Simulation summary

uncovered (110) face of tungsten, band of the C-H stretch of CH bonded to two C and two W (mixed with the C-H stretch of CH bonded to two C and W; one mode per cell) at the reacting site after the step aniline → NHPh* + H* (aniline dissociates at a bond to H), A_cell = 1.1 nm²; rev-vdW-DF2 (remark: such values missed their lab check in r2SCAN+rVV10; the product may have lower forms); harmonic wavenumber: 2986 cm-1
Zn/Si co-doped rocksalt Al0.67Sc0.33N with 4.17% Zn and 4.17% Si on the cation sites, zero pressure, one Al28Sc16Si2Zn2N48 SQS; r2SCAN+rVV10; effective coordination number of Si: 5.7; mean bond length of Si: 1.962 Å; effective coordination number of N: 5.7; mean bond length of N: 2.089 Å
amorphous In-Ga oxide (In:Ga = 1:2), Ga atom (bonded to 5 O; 3.37 Å from the defect) at interstitial H (charge +1; as a hydroxyl; nearest metals Ga at 2.3 Å, In at 2.7 Å, Ga at 3.1 Å, In at 3.3 Å and Ga at 3.3 Å); LAK on r2SCAN geometries (remark: such values missed their lab check; a learned potential made the glass); quadrupole coupling C_Q of ⁷¹Ga: 14.8 MHz
amorphous TiO2, reaction Ti-O + CH3OH → Ti-OCH3 + H-O of one molecule with one Ti-O bond, at one 1.84 Å bond picked for a low transition state, with the attacked Ti bonded to 6 O, and the leaving O to 2 Ti at an angle of 101° to the bond; r2SCAN on r2SCAN+rVV10 geometries (remark: barely checked against measurements; a learned potential made the glass; other bonds change too; probably about 0.2 eV too low, to judge by coupled cluster on molecules; the search is unsure in glasses with a metal); activation barrier (from the molecule's lowest state beside the bond): 0.29 eV
bare Ir(111), ordered monolayer of the thiol C12H10S (R-SH → RS* + ½ H2, R = biphenyl-4-yl), 4.49 molecules per nm², 2 per cell; rev-vdW-DF2 (remark: not checked against measurements; a thicker slab probably binds a little more strongly); reaction energy per molecule (from the uncoated surface and the gas, negative if favourable): -2.07 eV; reaction energy per area (from the uncoated surface and the gas, negative if favourable): -9.3 eV/nm²
rock-salt MgO, B_{Mg}–Ga_{Mg} center, charge +1, spin 1/2, about Cs symmetry, nucleus: O with 1 B at 1.53 Å and 5 Mg at 2.09 to 2.40 Å, 1.53 Å from the atom with the most spin, mean of 2 alike; DD-PBE0 on HSE06 geometries (remark: this charge is never the stable one); isotropic ¹⁷O hyperfine coupling a: -60.2 MHz; axial ¹⁷O hyperfine coupling b (A∥ = a + 2b): -6.44 MHz; quadrupole coupling eQVzz/h of ¹⁷O: -4.27 MHz; net spin on the atom (in its Voronoi cell): 0.045 electrons
gaseous Si(OMe)2(OtBu), name: (tert-butoxo)dimethoxosilicon; G0W0@ωB97X-D3(BJ)//ωB97X-D3(BJ) (remark: not checked against measurements); binding energy of occupied level 7 (counted from the highest, with levels of like energy grouped): 12.3 eV; binding energy of occupied level 8 (counted from the highest, with levels of like energy grouped): 12.8 eV; binding energy of occupied level 9 (counted from the highest, with levels of like energy grouped): 13.2 eV; binding energy of occupied level 10 (counted from the highest, with levels of like energy grouped): 13.7 eV; binding energy of occupied level 11 (counted from the highest, with levels of like energy grouped): 14.2 eV; binding energy of occupied level 12 (counted from the highest, with levels of like energy grouped): 15.2 eV
wurtzite AlN (P6_3mc, no. 186), Y_{Al}–V_{Al} center, charge 0, spin 3/2, about Cs symmetry, nucleus: Al with 4 N at 1.87 to 1.89 Å, 1.89 Å from the atom with the most spin, mean of 2 alike; PBEsol on HSE06 geometries; quadrupole coupling eQVzz/h of ²⁷Al: 3.44 MHz; net spin on the atom (in its Voronoi cell): 0.005 electrons
CoAl (Pm-3m, no. 221), sheared along [001] on (110) with all other stress components relaxed to a constant 2 GPa hydrostatic tension, stress and strain in excess of their hydrostatic values; PBEsol (remark: not checked against measurements); ideal shear strength (first peak of the true stress): 22.0 GPa; engineering shear strain at the peak stress: 28 %
zinc-blende GaAs (F-43m, no. 216), B_{Ga}–Ga_{As} center, charge +1, spin 1/2, about Cs symmetry, nucleus: As with 1 B at 2.14 Å and 3 Ga at 2.47 to 2.49 Å, 3.47 Å from the atom with the most spin, mean of 2 alike; PBEsol on HSE06 geometries (remark: probably depends on the cell's size; the isotropic part lacks core polarization; in a test radical the isotropic part was over 25% off the all-electron value); isotropic ⁷⁵As hyperfine coupling a: 17.2 MHz; axial ⁷⁵As hyperfine coupling b (A∥ = a + 2b): 4.03 MHz
reaction Ti(N(CH3)2)Cl2* → Ti(N(CH3)2)Cl* + Cl* on Si/Ti-terminated C54-TiSi2(131) (axes a < b < c); optB88-vdW//rev-vdW-DF2 (remark: this method puts whole depositions too far uphill); reaction energy (each species adsorbed separately): -0.02 eV
4H-SiC(0001), with one OH on each top Si atom, ordered monolayer of the silanetriol C2H8O3Si (O-H* + R-Si(OH)3 → O-Si(OH)2R* + H2O, R = ethyl); BEEF-vdW on rev-vdW-DF2 geometries (remark: not checked against measurements; on the hexagonally stacked one of this polytype's two terraces; the silanes aren't cross-linked; a small difference, which magnifies errors); reaction energy per added molecule (on going from 3.49 to 4.07 per nm², negative if favourable): 0.9 eV; reaction energy per added molecule (on going from 4.07 to 4.88 per nm², negative if favourable): 3.8 eV
gallium zinc oxide (amorphous, 2 Ga per 1 Zn), Ga atom (bonded to 4 O; 3.66 Å from the defect) at an O vacancy (charge +2; the missing O was bonded to 3 Ga; nearest metals Ga at 2.7 Å, Ga at 2.7 Å, Ga at 3.3 Å, Zn at 3.3 Å and Ga at 3.3 Å); r²SCAN (remark: not checked against measurements; a learned potential made the glass; without the cell's charged background, about 0.2 eV higher per unit of positive charge; with the core hole its sign may differ); initial-state Ga 1s binding-energy shift (relative to its element's mean in the defect-free film): 0.20 eV; initial-state Ga 1s binding-energy shift (relative to the same atom without the defect): 0.12 eV
amorphous TiSi2O6, one Xe atom, at one cell's lowest site, centred 3.02 Å from the nearest atom of the undisturbed glass, closest contact Xe to O 3.22 Å; rev-vdW-DF2 on r2SCAN+rVV10 geometries (remark: not checked against measurements; a learned potential made the glass); solution energy (from the free gas, negative if bound): -0.11 eV
TaC (Fm-3m, no. 225), free-standing (100) nanofilm (thickness 0.89 nm), number of atomic layers N = 4; r²SCAN; density of states at the Fermi level: 0.268 states/(eV atom)
ordered Mg0.5Zn0.5Se (P-4m2, no. 115), O_{i}, ordered phase of the alloy; HSE06 (remark: a lower state may be missing; this method missed its lab check on levels); emission width at 300 K (electron capture at charge +1): 0.46 eV